{"compound": "In2ZnSeS3", "space_group": "P1, triclinic", "system": "temperature: 300", "method": "Boltzmann equation in r2SCAN", "BTE-calculated mean phonon thermal conductivity κph at room temperature using the r²SCAN functional [W/mK]": 6.75, "smallest principal value of the lattice thermal conductivity tensor at room temperature calculated with the r²SCAN functional [W/mK]": 5.75, "r2SCAN anisotropy ratio (max/min) of the lattice thermal conductivity κL at room temperature": 1.36, "mean relative phonon linewidth at room temperature (r2SCAN) [%]": 1.4, "ratio of coherence conductivity κc to total lattice thermal conductivity κL at room temperature (BTE with the r2SCAN functional) [%]": 0.86}
{"compound": "GaMg2AgS4", "space_group": "Pmn2_1, orthorhombic", "system": "temperature: 300", "method": "Boltzmann equation in r2SCAN", "BTE-calculated mean phonon thermal conductivity κph at room temperature using the r²SCAN functional [W/mK]": 2.74, "lattice contribution to the thermal conductivity along the least conducting axis at room temperature, calculated by solving the BTE with the r²SCAN functional [W/mK]": 2.54, "κL anisotropy (max/min) at room temperature from the r²SCAN phonon BTE": 1.14, "mean fractional phonon linewidth at room temperature from r²SCAN Boltzmann transport calculations [%]": 2.15, "ratio of coherence conductivity κc to total lattice thermal conductivity κL at room temperature (BTE with the r2SCAN functional) [%]": 6.08}
{"compound": "Al2CuSe3I", "space_group": "P1, triclinic", "system": "temperature: 300", "method": "Boltzmann equation in r2SCAN", "BTE-calculated mean phonon thermal conductivity κph at room temperature using the r²SCAN functional [W/mK]": 1.74, "smallest principal value of the lattice thermal conductivity tensor at room temperature calculated with the r²SCAN functional [W/mK]": 1.31, "r2SCAN anisotropy ratio (max/min) of the lattice thermal conductivity κL at room temperature": 1.67, "mean relative phonon linewidth at room temperature (r2SCAN) [%]": 2.8, "ratio of coherence conductivity κc to total lattice thermal conductivity κL at room temperature (BTE with the r2SCAN functional) [%]": 5.52}
{"compound": "HfSeS", "space_group": "P21/m", "system": "temperature: 300", "method": "Boltzmann equation in r2SCAN+rVV10", "BTE-calculated mean phonon thermal conductivity κph at room temperature using the r²SCAN functional [W/mK]": 9.20, "lattice thermal conductivity along the least conductive direction at room temperature (dispersion-corrected r2SCAN) [W/mK]": 1.94, "κL anisotropy (max/min) at room temperature from the r²SCAN phonon BTE": 6.84, "mean fractional phonon linewidth ⟨Γ/ω⟩ at room temperature from vdW-corrected r²SCAN [%]": 3.3, "ratio of coherence conductivity κc to total lattice thermal conductivity κL at room temperature (BTE with the r2SCAN functional) [%]": 0.93}
{"compound": "CdCu2SiSeS3", "space_group": "Cm, monoclinic", "system": "temperature: 300", "method": "Boltzmann equation in r2SCAN", "BTE-calculated mean phonon thermal conductivity κph at room temperature using the r²SCAN functional [W/mK]": 3.91, "lattice contribution to the thermal conductivity along the least conducting axis at room temperature, calculated by solving the BTE with the r²SCAN functional [W/mK]": 2.95, "κL anisotropy (max/min) at room temperature from the r²SCAN phonon BTE": 1.52, "mean relative phonon linewidth at room temperature (r2SCAN) [%]": 3.2}
{"compound": "HgZn2Te3", "space_group": "Imm2", "system": "temperature: 300", "method": "Boltzmann equation in r2SCAN", "BTE-calculated mean phonon thermal conductivity κph at room temperature using the r²SCAN functional [W/mK]": 2.28, "lattice contribution to the thermal conductivity along the least conducting axis at room temperature, calculated by solving the BTE with the r²SCAN functional [W/mK]": 2.00, "κL anisotropy (max/min) at room temperature from the r²SCAN phonon BTE": 1.39, "mean relative phonon linewidth at room temperature (r2SCAN) [%]": 2.3, "r2SCAN coherence fraction κC/(κP + κC) at room temperature [%]": 3.14}
{"compound": "wurtzite MgSe", "space_group": "P63mc", "system": "temperature: 300, grain: 1", "method": "Boltzmann equation in r2SCAN", "BTE-calculated mean phonon thermal conductivity κph at room temperature using the r²SCAN functional [W/mK]": 24.83, "lattice contribution to the thermal conductivity along the least conducting axis at room temperature, calculated by solving the BTE with the r²SCAN functional [W/mK]": 23.52, "κL anisotropy (max/min) at room temperature from the r²SCAN phonon BTE": 1.17, "mean fractional phonon linewidth at room temperature from r²SCAN Boltzmann transport calculations [%]": 0.73, "ratio of coherence conductivity κc to total lattice thermal conductivity κL at room temperature (BTE with the r2SCAN functional) [%]": 0.15, "κl,avg at room temperature and grain size d = 1 nm from r²SCAN Boltzmann transport calculations [W/mK]": 0.585}
{"compound": "Si2Se", "space_group": "Cmcm, orthorhombic", "method": "Boltzmann equation in r2SCAN+D4", "remark": "without scattering by electrons", "BTE-calculated mean phonon thermal conductivity κph at room temperature using the r²SCAN functional [W/mK]": 20.97, "lattice contribution to the thermal conductivity along the least conducting axis at room temperature, calculated by solving the BTE with the r²SCAN functional [W/mK]": 1.69, "ratio of the largest to the smallest principal lattice thermal conductivity at room temperature in r2SCAN with van der Waals interactions": 20.0}
{"compound": "InZnAgTe3", "space_group": "I-42d, tetragonal", "system": "temperature: 300", "method": "Boltzmann equation in r2SCAN", "BTE-calculated mean phonon thermal conductivity κph at room temperature using the r²SCAN functional [W/mK]": 2.33, "smallest principal value of the lattice thermal conductivity tensor at room temperature calculated with the r²SCAN functional [W/mK]": 2.01, "r2SCAN anisotropy ratio (max/min) of the lattice thermal conductivity κL at room temperature": 1.24, "mean relative phonon linewidth at room temperature (r2SCAN) [%]": 2.6, "ratio of coherence conductivity κc to total lattice thermal conductivity κL at room temperature (BTE with the r2SCAN functional) [%]": 6.97}
{"compound": "inverse trirutile WCr2O6", "system": "temperature: 300, grain: 50", "method": "Boltzmann equation in r2SCAN", "remark": "without scattering by spins", "BTE-calculated mean phonon thermal conductivity κph at room temperature using the r²SCAN functional [W/mK]": 23.87, "lattice contribution to the thermal conductivity along the least conducting axis at room temperature, calculated by solving the BTE with the r²SCAN functional [W/mK]": 23.59, "κL anisotropy (max/min) at room temperature from the r²SCAN phonon BTE": 1.04, "κl,avg at room temperature and grain size d = 50 nm from r²SCAN Boltzmann transport calculations [W/mK]": 8.99}
{"compound": "InBaGeF", "space_group": "P3m1, trigonal", "system": "temperature: 300, grain: 20", "method": "Boltzmann equation in r2SCAN", "BTE-calculated mean phonon thermal conductivity κph at room temperature using the r²SCAN functional [W/mK]": 1.60, "lattice contribution to the thermal conductivity along the least conducting axis at room temperature, calculated by solving the BTE with the r²SCAN functional [W/mK]": 0.99, "κL anisotropy (max/min) at room temperature from the r²SCAN phonon BTE": 1.92, "mean fractional phonon linewidth at room temperature from r²SCAN Boltzmann transport calculations [%]": 5.67, "ratio of coherence conductivity κc to total lattice thermal conductivity κL at room temperature (BTE with the r2SCAN functional) [%]": 7.46, "r2SCAN orientationally averaged lattice thermal conductivity κ_lat for 20 nm grains at room temperature [W/mK]": 0.959}
{"compound": "scheelite-type Mo2SmNaO8", "space_group": "I-4, tetragonal", "system": "temperature: 300", "method": "Boltzmann equation in r2SCAN", "BTE-calculated mean phonon thermal conductivity κph at room temperature using the r²SCAN functional [W/mK]": 2.89, "smallest principal value of the lattice thermal conductivity tensor at room temperature calculated with the r²SCAN functional [W/mK]": 2.65, "κL anisotropy (max/min) at room temperature from the r²SCAN phonon BTE": 1.14, "mean fractional phonon linewidth at room temperature from r²SCAN Boltzmann transport calculations [%]": 2.70, "ratio of coherence conductivity κc to total lattice thermal conductivity κL at room temperature (BTE with the r2SCAN functional) [%]": 11.72}